Within r2SCAN meta-GGA, an Al substitutional on Co (Al_Co) in La5Co2Te (space group #69) (1 in 8) (remark: doubtful: it includes the strain energy of another functional's geometry) is found to have a ΔE_sub of -1.26 eV.
A Zn substitutional on Cd (Zn_Cd) (site 2 of 7) in MgCd7S4Se4 (space group #1) (1 in 14) was studied in mBEEF (remark: doubtful: it includes the strain energy of another functional's geometry), where its ΔE_sub equals -0.04 eV.
An As substitutional on Te (As_Te) (site 2 of 6) in BiSb2GaTe6 (space group #1) (1 in 18) was studied in r2SCAN+rVV10 (remark: doubtful: the cells may differ in a second way, such as a distortion that only some of them made, so their differences needn't come from the stated change), where its ΔE_sub equals 0.47 eV.
Within r2SCAN meta-GGA, S substituting for P (site 2 of 2) in Al7P4As3 (space group R3) (1 in 12) is found to have a ΔE_sub of 0.40 eV.
A Mo substitutional on W (Mo_W) (site 4 of 4) in W2SSe3 (space group #156) (1 in 12) was studied in rVV10, where its ΔE_sub equals -0.41 eV.
Within PET-OMat-S (machine-learned potential), W substituting for Al in AlSb (space group F-43m) (1 in 27) is found to have a ΔE_sub of 3.88 eV.
Within HSE06 hybrid DFT, a Ce substitutional on Nb (Ce_Nb) in beta-Nb2C (1 in 18) (remark: doubtful: it includes the strain energy of another functional's geometry) is found to have a ΔE_sub of 2.48 eV.
A La substitutional on Y (La_Y) (site 2 of 4) in Y4CuSn8 (space group #25) (1 in 8) was studied in rev-vdW-DF2 (remark: doubtful: it includes the strain energy of another functional's geometry), where its ΔE_sub equals -0.04 eV.